According to HSE06 with r2SCAN's spin-orbit shift, a GaS/BiITe heterobilayer has a calculated lower sheet's gap of 1.17 eV and a calculated upper sheet's gap of 3.30 eV.
According to HSE06 with r2SCAN's spin-orbit shift, a PbI2/CdI2 heterobilayer has a calculated lower sheet's gap of 3.12 eV and a calculated upper sheet's gap of 2.54 eV.
According to HSE06 with r2SCAN's spin-orbit shift, a MoTe2/PtSe2 heterobilayer has a calculated lower sheet's gap of 1.74 eV and a calculated upper sheet's gap of 1.37 eV.
According to HSE06 with r2SCAN's spin-orbit shift, a MgBr2/HfS3 heterobilayer has a calculated lower sheet's gap of 1.94 eV and a calculated upper sheet's gap of 5.90 eV.
According to HSE06 with r2SCAN's spin-orbit shift, a PbI2/MoS2 heterobilayer has a calculated lower sheet's gap of 2.07 eV and a calculated upper sheet's gap of 2.54 eV.
According to HSE06 with r2SCAN's spin-orbit shift, a WSe2/WS2 heterobilayer has a calculated lower sheet's gap of 2.04 eV and a calculated upper sheet's gap of 1.72 eV.
According to HSE06 with r2SCAN's spin-orbit shift, a CdCl2/MgAl2Se4 heterobilayer has a calculated lower sheet's gap of 2.10 eV and a calculated upper sheet's gap of 5.39 eV.
According to HSE06 with r2SCAN's spin-orbit shift, BiOCl on antimonene has a calculated lower sheet's gap of 1.47 eV and a calculated upper sheet's gap of 3.51 eV.
According to HSE06 with r2SCAN's spin-orbit shift, a WSSe/phosphorene heterobilayer has a calculated lower sheet's gap of 1.55 eV and a calculated upper sheet's gap of 1.90 eV.
According to HSE06 with r2SCAN's spin-orbit shift, an YOI/PbI2 heterobilayer has a calculated lower sheet's gap of 2.54 eV and a calculated upper sheet's gap of 4.44 eV.
At the HSE06 with r2SCAN's spin-orbit shift level, a GaS/MoxW1−xSe2 (x = 0.5) heterobilayer shows a calculated lower sheet's gap of 1.76 eV and a calculated upper sheet's gap of 3.30 eV.
According to HSE06 with r2SCAN's spin-orbit shift, a PbI2/MoxW1−xSe2 (x = 0.25) heterobilayer has a calculated lower sheet's gap of 1.74 eV and a calculated upper sheet's gap of 2.54 eV.